According to HSE06 on r2SCAN geometries, an O atom (bonded to 2 In, 1 Ga and 1 Zn; 3.84 Å from the defect) at interstitial H (charge -1; as H on metal; nearest metals Zn at 1.6 Å, Ga at 1.8 Å, In at 3.1 Å, Ga at 3.2 Å and Ga at 3.2 Å) in amorphous In-Ga-Zn-O (In:Ga:Zn = 1:2:1) (remark: such values missed their lab check; a learned potential made the glass; usually not the lowest form at this charge) has a ¹⁷O quadrupolar coupling constant C_Q of 3.59 MHz.
At the PBE0-D3(BJ)/SMD//B3LYP-D4 level, the aqueous SiH2(NH2)-NHSiH3 + H2O reaction assisted by H3PO4 (Si–N cleavage, cluster model of hydrogen-rich nitride or polysilazane) (3 additional explicit water molecules, 1 M etchant, associative mechanism) (remark: this method missed its lab check; no saddle was found, so a constrained structure stands in for it) shows a G_rel of the 6th TS (Si–N bond scission, T = 25 °C, zero at separated reactants) of -10.0 kJ mol⁻¹.